B3LYP-D4/C-PCM with no outer waters run on aqueous-phase [Sn(C2H3O2)(OH)3(H2O)2], distorted octahedral, singlet, ligand bound by 1 carboxyl O; ligand, in any protonation state: acetate finished: Sn–O(carboxyl) bond length = 2.112 Å, Sn–O(hydroxide) bond distance = 2.021 Å, shortest Sn–Ow bond distance = 2.204 Å, maximum Sn–O(water) bond length = 2.279 Å